Computed values

α-cristobalite SiO2(101) at a single-silanol coverage of 4.9 groups/nm², etch step (*O)3Ti(OH) + HCl(g) → (*O)3TiCl + H2O(g) (HCl replacing OH; Ti in place of the reacting Si atom), in-plane cell area of 1.63 nm²
functional: RPBE//r²SCAN+rVV10
remark: r2SCAN+rVV10 missed its lab check on barriers; a higher saddle may lie on the way; the saddle covers only a later part of the step; the saddle covers only part of the step
reverse barrier (from the adsorbed products): 0.36 eV

low-density amorphous structure of InGaZnO4 at 4.75 grams per cubic centimetre, 10 O atoms (those within 4 Å of the defect) at an O vacancy holding one H (charge +1; as H on metal; the missing O was bonded to 2 In and 1 Ga; nearest metals Ga at 1.7 Å, In at 2.0 Å, In at 2.4 Å, Ga at 3.3 Å and Zn at 3.8 Å)
functional: DFT-r2SCAN
remark: not checked against measurements; a learned potential made the glass; without the cell's charged background, about 0.2 eV higher per unit of positive charge
mean initial-state O 1s binding-energy shift (relative to the same atoms without the defect): 0.36 eV

bare Mo(110) slab, reaction [C2H3O]* + Ru(EtCp)2 → EtCp* + [C2H3O]Ru(EtCp)* (Ru(EtCp)2 = bis(ethylcyclopentadienyl)ruthenium) at a full inhibitor layer of acetic acid (bound by AcOH → C2H3O* + O* + ½ H2; 3.9 per nm²), supercell area of 1.54 nm²
functional: r²SCAN+rVV10
remark: an unconfirmed saddle; its electronic state is in doubt
reacting Ru-O distance at the transition state: 2.23 Å
reacting Ru-C distance at the transition state (shortest of 5): 3.17 Å
reacting Ru-C distance at the transition state (longest of 5): 5.21 Å
reacting C-Mo distance at the transition state: 3.51 Å

amorphous HfO2 bearing 6.7 OH groups per square nanometer, intact adsorbed EtOH, coverage 0.84 × 10¹⁴ cm⁻²
functional: r²SCAN on r²SCAN+rVV10 geometries
remark: one small patch, and a learned potential made the glass
shift of the vacuum level by the adsorbate (relative to the adsorbate-free surface): -0.16 eV

Ru(0001) (clean surface), O atom (bonded to C and Hf) of intact adsorbed Hf(OMe)4, coverage 0.99 × 10¹⁴ cm⁻²
functional: r²SCAN ΔSCF on r²SCAN+rVV10 geometries
remark: not checked against measurements; the hole is probably overscreened in this small cell
core-level O 1s binding-energy shift (relative to O bonded to C and Hf in gaseous Hf(OMe)4, after adding the adsorbate-free surface's work function): -0.52 eV
final-state (screening) part of the O 1s shift (relative to O bonded to C and Hf in gaseous Hf(OMe)4, after adding the adsorbate-free surface's work function): -1.84 eV